NbCo2Ge (space group Fm-3m) by GGA-PBEsol (remark: without LO-TO splitting) → highest-frequency Γ mode without LO–TO splitting 202 1/cm
Sn2Zn3S3Se2 (space group R3m) by PET-OMat-S (machine-learned potential) (remark: without LO-TO splitting) → highest-frequency Γ mode without LO–TO splitting 303 1/cm
ordered Hf₀.₅Ti₁.₅P (space group I4mm) by GGA-PBEsol (remark: without LO-TO splitting) → highest-frequency Γ mode without LO–TO splitting 402 1/cm
WMoRuCu (space group Pmm2) by SevenNet-l3i5 (machine-learned potential) (remark: without LO-TO splitting) → highest-frequency Γ mode without LO–TO splitting 231 1/cm
Hf₆NO (space group R3̄) by PET-OMat-S (machine-learned potential) (remark: without LO-TO splitting) → highest-frequency Γ mode without LO–TO splitting 518 1/cm
Li₇Nb₁₂N₂₄ (space group P1̄) by GGA-PBEsol (remark: without LO-TO splitting) → highest-frequency Γ mode without LO–TO splitting 805 1/cm
C18H10Cl2N2O4 (space group P21/c), at 6 GPa by r²SCAN+D3(BJ) (remark: without LO-TO splitting) → highest-frequency Γ mode without LO–TO splitting 3304 1/cm
CuAl4MnSe8 (space group R3m) by PET-OMat-S (machine-learned potential) (remark: without LO-TO splitting) → highest-frequency Γ mode without LO–TO splitting 367 1/cm
PbZn2O3 (space group Immm) by HSEsol (remark: without LO-TO splitting) → highest-frequency Γ mode without LO–TO splitting 564 1/cm
TaCoIrNi (space group Pmmm) by r²SCAN (remark: without LO-TO splitting) → highest-frequency Γ mode without LO–TO splitting 255 1/cm
CaLaN (space group P4/nmm) by optB88-vdW (remark: without LO-TO splitting) → highest-frequency Γ mode without LO–TO splitting 408 1/cm
Ta3V3In2 (space group I4mm) by GGA-PBEsol (remark: without LO-TO splitting) → highest-frequency Γ mode without LO–TO splitting 253 1/cm
Cu6Sn (space group R-3m) by PET-OMat-S (machine-learned potential) (remark: without LO-TO splitting) → highest-frequency Γ mode without LO–TO splitting 211 1/cm
ordered Rb₂MgSn₀.₅Si₀.₅ (space group Amm2) by GGA-PBEsol (remark: without LO-TO splitting) → highest-frequency Γ mode without LO–TO splitting 350 1/cm
BaMgAg₂P₂O₈ (space group P3̄) by SevenNet-0 (machine-learned potential) (remark: without LO-TO splitting) → highest-frequency Γ mode without LO–TO splitting 1059 1/cm
CoNiMn₂ (space group P6̄m2) by HSE (remark: doubtful: the run may have ended in a false, metastable or unconverged electronic or spin state; without LO-TO splitting) → highest-frequency Γ mode without LO–TO splitting 307 1/cm
Fe₂RhMn₃Ni₂ (space group R3m) by PET-OMat-S (machine-learned potential) (remark: without LO-TO splitting) → highest-frequency Γ mode without LO–TO splitting 269 1/cm
Hf₂Ni₄ZnAl (space group P3̄m1) by GGA-PBEsol (remark: without LO-TO splitting) → highest-frequency Γ mode without LO–TO splitting 365 1/cm
Pb3HgS2Se2 (space group R3m) by SevenNet-0 (machine-learned potential) (remark: without LO-TO splitting) → highest-frequency Γ mode without LO–TO splitting 231 1/cm
C₅H₅BrNO₄Re (space group P1̄) by rVV10 (remark: without LO-TO splitting) → highest-frequency Γ mode without LO–TO splitting 3224 1/cm
MgTaRuCu (space group F4̄3m) by MACE-MPA-0 (machine-learned potential) (remark: without LO-TO splitting) → highest-frequency Γ mode without LO–TO splitting 303 1/cm
MgZn₂Se₃ (space group I4̄m2) by GGA-PBEsol (remark: without LO-TO splitting) → highest-frequency Γ mode without LO–TO splitting 320 1/cm
Mn₄FeAl₅ (space group P4/mmm) by PET-OMat-S (machine-learned potential) (remark: doubtful: it relaxed to a cell whose proportions differ from the given one's by over 8%; without LO-TO splitting) → highest-frequency Γ mode without LO–TO splitting 344 1/cm
HfSi5N8 (space group F-43m) by GGA-PBEsol (remark: without LO-TO splitting) → highest-frequency Γ mode without LO–TO splitting 1063 1/cm